Calculated properties

Formula & Symmetry & Case & Theory & CBM depth below vacuum [eV] \\
\hline
Bi$_3$AsS$_3$(010) & P2$_1$/m & t$_{film}$ = 8.2 Å & r2SCAN & 4.30 \\